Calculated properties

r2SCAN+D3(BJ) gives monoclinic C<sub>2</sub>N<sub>4</sub>O<sub>4</sub>S<sub>3</sub> (C2/c, monoclinic) a mean electron effective mass of 3.05 m_e.

revTPSS predicts that Li3La3Pd2PtSi3 (Imm2) (on the lattice of Li3Sc3Pd2PtSi3) (remark: doubtful) has a mean electron effective mass of 0.62 m_e.

MS0 gives ordered cubic perovskite InNbO<sub>6</sub>Pb<sub>2</sub> a mean electron effective mass of 0.28 m_e.

TASK predicts that MgCdCl2 (C2/m) (remark: doubtful) has a mean electron effective mass of 0.18 m_e.